Computed values

According to r2SCAN meta-GGA, MoRu5 [P-6m2] has a density of states within about 0.4 eV of the Fermi energy of 0.892 states/eV per atom.
According to MACE-MPA-0 (machine-learned potential), a platinum dopant on a palladium site (PtPd) (next to 6 Cd and 3 Gd) in GdPdCd [P31m] (1 in 9) has a substitution energy E_sub of -0.34 eV.
At the r2SCAN meta-GGA level, Pb substituting for Al in ScIn2AlN4 [R3m] (1 in 4) shows a unit-cell parameter a of 3.223 angstrom, a c-axis length of 31.33 angstrom, an average distance from the dopant site to its 6 nearest neighbors of 2.341 angstrom and a change in cell volume per atom of 4.688 %.
At the PET-MAD-S 1.6 (machine-learned potential) level, a phosphorus dopant on a sulfur site (PS) (site 3 of 5) in MgPb2Sn2S5 [R3m] (1 in 15) shows a substitution energy E_sub of 1.52 eV.
According to HISS, a neutral Sn vacancy (next to 2 Ge and 2 Sn) in Sn3Ge7Si2 [C2] (36-atom cell) has a density of states within about 0.4 eV of the Fermi energy of 0.074 states/eV per atom.
At the DFT (PBEsol) level, neutral antisite carbon on the sulfur sublattice (CS) in Hf4C3S [R-3m] (32-atom cell, from the pure elements) shows an E_form of 2.32 eV.
At the HSE06 hybrid DFT level, a neutral Nb-on-Al antisite in Ti3Nb2Al2C3 [R-3m] (40-atom cell) shows a density of states within about 0.4 eV of the Fermi energy of 0.320 states/eV per atom.
According to HISS, PdNiAgIn2 [P3m1] has a V/N of 18.1 Å³ per atom.